DFT results

Within r²SCAN, a Zn atom (bonded to 4 O at 1.93 to 2.13 Å) (the lower in coupling of 2 such) in amorphous InGaZnO4 generated with a cooling rate of 3 K/ps (no defects, quench #2) (remark: such values missed their lab check; a learned potential made the glass) is found to have a quadrupole coupling C_Q of ⁶⁷Zn of 22.1 MHz and a field-gradient asymmetry η of 0.51.